DFT results

| crystal | system | method | remark | ω_harm [cm⁻¹] |
|---|---|---|---|---|
| bare Mo(110) | loss peak (mostly the symmetric stretch of H bonded to Mo and Si; the lower in wavenumber of 2 such) in the infrared difference spectrum (after less before, reacting groups only, field normal to the surface, 20 cm-1 line width) of the step SiH2Cl* → SiH2* + Cl* (earlier: SiH2Cl2 dissociates at its bond to Cl), 1.1 nm² cell | r2SCAN+rVV10 | such values missed their lab check in r2SCAN+rVV10; the product may have lower forms | 1512 |